Computed values

Al₁₂RhRu in Amm2, No. 38, neutral rhodium-on-ruthenium antisite, 56 atoms per supercell, pure elements as reference by PBEsol => formation energy -0.06 eV